Calculated properties

Formula & Symmetry & Case & Theory & Index of refraction at 589 nm (excitons included) & experiment \\
\hline
AlBN$_{2}$ & R3m & at a pressure of 3 GPa & HSE06+BSE & 2.260 & - \\
HfZrO4 & Cmmm & - & HSE06+BSE & 2.242 & - \\
Mg2SeBr2 & P-3m1 & - & HSE06+BSE & 2.245 & - \\
B1 SrO & - & - & HSE06+BSE & 2.050 & refractive index 1.856 (rock-salt, at 656 nm) \\
Sr$_{2}$GeSiN$_{4}$ & I$\bar{4}$ & - & HSE06+BSE & 2.362 & - \\
ZnSiN$_{2}$ & R$\bar{3}$m & -0.5% uniaxial deformation along [11$\bar{2}$0] & HSE06+BSE & 2.520 & ZnSiN2 (Pna21): refractive index 2.205 (film, at 676.4 nm, along c, TE max guided mode, assumed to be n_z) \\
Ba$_{2}$GeSiN$_{4}$ & I$\bar{4}$ & - & HSE06+BSE & 2.518 & - \\
zincblende AlN & - & -1% uniaxial deformation along [110] & G0W0+BSE & 2.195 & unstrained AlN (wurtzite, P63mc): refractive index 2.1 (at 555 nm, 300 K) \\
LuYO$_{3}$ & R32 & lattice parameters set to YScO$_{3}$ values & HSE06+BSE & 2.070 & - \\
Ga$_{2}$CaO$_{4}$ & P2$_{1}$/m & - & HSE06+BSE & 1.952 & Ga2CaO4 (phase not stated): refractive index 1.751 (at 589 nm, least principal value) \\
Mg$_{2}$BN$_{2}$Br & C2/c & at a pressure of 2 GPa & HSE06+BSE & 2.089 & - \\
CaHOI & P6$_{3}$mc & at a pressure of 1.5 GPa & G0W0+BSE & 2.006 & - \\
BaCl$_{2}$ & P$\bar{6}$2m & - & HSE06+BSE & 1.954 & BaCl2 (monoclinic): refractive index 1.736 (at 589 nm) \\
GaSF & R3m & at a pressure of 8 GPa & HSE06+BSE & 2.264 & - \\
AcCsSe$_{2}$ & R$\bar{3}$m & - & HSE06+BSE & 2.473 & - \\
SnY$_{2}$MgO$_{6}$ & R$\bar{3}$ & - & HSE06+BSE & 2.064 & - \\